{"compound": "Cu", "space_group": "Fm-3m", "system": "C migration by the interstitial mechanism, at the highest saddle for diffusion in three dimensions, C next to 6 Cu", "method": "r2SCAN", "minimum C-Cu distance [Å]": 1.78, "distance from C to the nearest ideal Cu lattice site [Å]": 1.27, "site-to-site distance d for the C jump [Å]": 2.53}